DFT results

crystal & case & method & remark & net spin on the atom (in its Voronoi cell) [electrons] \\
\hline
m-HfO$_2$ & Sr$_\text{Hf}$–Nb$_\text{Hf}$ center, charge 0, spin 1/2, about C1 symmetry, nucleus: Hf with 7 O at 1.97 to 2.41 Å, 2.09 Å from the atom with the most spin & r2SCAN on HSE06 geometries & this charge is never the stable one & -0.012 \\